Simulation summary

tetragonal La₂Mn₂O₃Se₂ (I4/mmm)
functional: HSE06 hybrid DFT
remark: not the ground state
net magnetization: 1.11 Bohr magnetons per atom

cubic Ti₃Ir (Fm-3m)
functional: PET-OMAD-S (machine-learned potential)
G_Hill: 38.37 GPa
VRH-averaged elastic modulus E: 106.7 GPa
elastic constant C11: 201.3 GPa
elastic constant C12: 142.8 GPa
elastic constant C44: 46.01 GPa
ν_VRH: 0.390

Sr2NiCuSb2 (P-6m2), Al substituting for Ni, 1 in 4
functional: optPBE-vdW
remark: doubtful: it includes the strain energy of another functional's geometry
substitution energy: 0.04 eV

monoclinic InGa₅TeSe₅ (Cm)
functional: r2SCAN+D3(BJ)
formation energy: -0.62 eV atom⁻¹